| Compound | Space group | System | Method | Remark | Result |
|---|---|---|---|---|---|
| Hf4ZrS8Te2 | P3m1 | selenium replacing sulfur (SeS) (site 2 of 8), 1 in 24 | MACE-MPA-0 (machine-learned potential) | doubtful: it includes the strain energy of another functional's geometry | substitution energy E_sub 0.28 eV |
| titanium vanadium germanide TiVGe | Pnma | (001) surface plane, 16.0 Å film | PBEsol | - | calculated electronic band gap 0.00 eV |
| TaMnRuGa intermetallic | F-43m | (110) surface plane, 4.3 Å film | LDA | doubtful: it includes the strain energy of another functional's geometry | specific surface energy 2.55 J/m2 |
| BaIrPdIn2 intermetallic | P4/nmm | - | r2SCAN | - | atomic volume 24.1 A^3/atom |
| Zr3TiWSi3 | P-6c2 | neutral Ti-on-W antisite, 32-atom cell, from the pure elements | PBEsol | - | formation enthalpy -1.01 eV |
| copper nickel selenide CuNi5Se8 | F-43m | tin replacing nickel (SnNi) (4-fold site), 5% Sn | HSE12s | - | electronic DOS in a window of about ±0.4 eV centered on the Fermi energy 0.465 states/eV per atom |
| K2ICl | P4/mmm | - | PBEsol | - | maximum zone-centre vibrational frequency of the computational cell 149.1 cm^-1; alloy formation enthalpy from the Fm-3m parent compounds KCl and KI 51.17 meV per atom |
| Mn4PdNi5 | Pmmm | - | PBEsol | - | electronic DOS in a window of about ±0.4 eV centered on the Fermi energy 0.972 states/eV per atom; near-EF spin polarization 3.11 %; maximum zone-centre vibrational frequency of the computational cell 287.6 cm^-1; maximum site-projected spin moment 3.457 μB |
| BaAgZn2 | R-3m | (11-20) surface, 6.7 Å film | r2SCAN | - | mean NN distance 2.798 Å; vertical distance between the film's topmost and bottommost nuclei 5.006 Å; shortest interatomic distance d_min 2.602 Å |
| Hf4Ti4Ni3Pd intermetallic | Pm | - | vdW-DF-cx | doubtful: it includes the strain energy of another functional's geometry | alloy formation enthalpy from the Pnma parent compounds HfTiNi and HfTiPd 2.415 meV per atom |
| magnesium yttrium bismuth oxide Mg2YBiO6 | R3 | tin replacing bismuth (SnBi), 1 in 4 | r2SCAN | - | net μ_spin per cell 1 μB; maximum site-projected spin moment 0.174 μB |
| ilmenite NiTiO3 | R-3 | Y substituting for Ti, 1 in 8 | LDA+U | not the ground state | net μ_spin per cell 15 μB; maximum site-projected spin moment 1.704 μB |
| NiAgIn2 | Imm2 | - | r2SCAN | - | atomic volume 18.8 A^3/atom |
| chalcopyrite AgInSe2 | - | rhenium replacing silver (ReAg), 1 in 10 | vdW-DF2 | - | net μ_spin per cell 0.000 μB; maximum site-projected spin moment 0.000 μB |
| Zr2PtS6 | P-3m1 | V substituting for Pt, 1 in 4 | r2SCAN+D3(BJ) | - | unit-cell parameter a 3.614 Å; c-axis lattice parameter 16.91 Å; mean dopant–neighbour distance over the 6 closest atoms 2.423 Å; relative change in mean atomic volume -0.079 % |
| Ti4IrRh intermetallic | P4/mmm | (101) surface plane, 11.6 Å film | HSEsol+SOC | - | electronic DOS in a window of about ±0.2 eV centered on the Fermi energy 0.555 states/eV per atom |